DFT results

crystal, space group, system, method, remark, result
HfNb2Pd15Si3, Cmmm, -, GGA-PBEsol, -, longitudinal speed of sound in a polycrystal 5.221 km/s; transverse speed of sound in a polycrystal 2.499 km/s; elastic Debye temperature 338.5 K
LaIr2GeSi, I4mm, -, GGA-PBEsol, -, bulk modulus 155 GPa
ordered Hf0.8Zr0.2S2, C2/m, "free-standing 2D crystal, N = 2 layers", r2SCAN-L, -, electron affinity 5.1 eV
PdCuZnAl, P4mm, -, DFT-LDA, doubtful: it includes the strain energy of another functional's geometry, formation energy -0.5 eV/atom
Al3B2P5, R3m, "neutral B interstitial, 30-atom cell", HSE, doubtful, calculated widest gap near the Fermi level 0.878 eV; net spin moment of the cell 0.500 μB; largest spin moment on one atom 0.027 μB
VRh2Ga(110) surface, P4/mmm, film 5.9 angstroms in thickness, HSE, -, work function 4.6 eV
Ba3Rh7B2, C2/m, "neutral vacancy on the B sublattice, 36-atom simulation cell", GGA-PBEsol, -, density of states within about 0.4 eV of the Fermi level 0.972 states/eV per atom
TiPd3Zn2(101) surface, P4/mmm, film 11.0 angstroms in thickness, r²SCAN, -, surface energy 1.8 J/m2
Sc5Ru4Rh, P4/mmm, "(110) surface, 9.0 Å film", r2SCAN+SOC, -, density of states within about 0.2 eV of the Fermi level 0.792 states/eV per atom
Sn6Ge14As, P1, pair in the far arrangement, r²SCAN, doubtful, interaction energy of the pair (negative for attraction) 0.301 eV
MgZn7S4Se4, P1, "neutral Se vacancy (site 2 of 4), 32-atom cell, from the pure elements", r2SCAN+D3(BJ), doubtful: it includes the strain energy of another functional's geometry, formation energy 3.9 eV
Sc4Pt2AgZn, R-3m, "(11-20) surface, 7.0 Å film", HSE, doubtful: it includes the strain energy of another functional's geometry, surface energy 1.3 J/m2
Pd6Zn2B, Fm-3m, -, r²SCAN, -, volume 14 Å³/atom
Rh3Co5, P2/m, -, SevenNet-0 (machine-learned potential), -, formation energy 0.1 eV/atom
LaY2Sc2, -, "(101) surface slab, thickness t ≈ 12 Å (ordered-cell indices)", r²SCAN, -, density of states within about 0.2 eV of the Fermi level 1.468 states/eV per atom
Hf5CN4, C2/m, -, GGA-PBEsol, -, lowest optical phonon at the zone centre (negative if imaginary) 116.6 cm⁻¹